Density: theory against experiment

chalcopyrite CuAlS2: calculated: LDA 3.66 g/cm³; PBE 3.419 g/cm³; HSEsol 3.54 g/cm³; PBEsol 3.552 g/cm³; HSE06 3.44 g/cm³ | expt.: 3.47 g/cm³ (chalcopyrite)
VBe12 (I4/mmm): calculated: r2SCAN 2.45 g/cm³; r²SCAN+rVV10 2.46 g/cm³; PBEsol 2.445 g/cm³; PBE 2.42 g/cm³ | expt.: 2.35 g/cm³ (specific gravity); 2.367 g/cm³ (X-ray density); 2.39 g/cm³ (298 K)
UOS (P4/nmm): calculated: PBE 9.79 g/cm³; r2SCAN 9.5 g/cm³; PBEsol 10.26 g/cm³; r²SCAN+rVV10 9.61 g/cm³ | expt.: 9.644 g/cm³ (tetragonal); 9.6 g/cm³ (X-ray)
TlInAs2O7 (P-1): calculated: r2SCAN 5.61 g/cm³ | expt.: 5.66 g/cm³ (triclinic, single crystal, calculated from X-ray cell)